Computed values

Q: What does r2SCAN+rVV10 give for an In adatom on suspended graphene with a double vacancy in which 4 of the edge carbons are substituted by O (in its adsorbed configuration) (remark: the spin state depends on the k-mesh)?
A: The Hirshfeld spin moment of In is 0.00 μB and the net magnetic moment (spin) is 0 μB.